| Formula | Symmetry | System | Theory | Remark | Result |
|---|---|---|---|---|---|
| rhombohedral Hf₃VSe₈ | R-3m | - | rev-vdW-DF2 | - | atomic volume 24.3 Å3/atom |
| NaLiSn2Cl6 | R3 | - | hybrid DFT (HSE06) | - | electron band mass 1.16 m_0 |
| CuPtNiGa | P4/nmm | on the lattice of PtAuNiGa | DFT (r2SCAN) | - | density of states N(E) averaged over approximately E_F ± 0.2 eV 0.440 states/eV per atom |
| Rb2NaMnH6 | P-3m1 | - | BEEF-vdW | - | bulk modulus B 13 GPa |
| monoclinic C₁₀H₆O₆ | C2/c | pressure: 6 GPa | SOGGA11 | - | m_h* (harmonic average over directions) 1.841 m_0 |
| rhombohedral LaZrP₂ | R-3m | - | DFT (r2SCAN) | - | calculated density 5.403 g/cc; nearest-neighbor distance averaged over all atoms 2.765 Å; cell length a 3.952 Å; cell length c 19.91 Å; average distance from the Zr site to its 6 nearest neighbors 2.704 Å |
| RuNi2Cu2 | Imm2 | - | DFT (r2SCAN) | - | calculated bandgap 0.00 eV |
| monoclinic H₄MnO₂Cl₂ | C2/m | under uniaxial strain of -1.5% in the [001] direction | DFT (r2SCAN) | not the ground state | maximum first-shell H–neighbour separation r_max 0.976 Å; average lateral strain 0.445 % |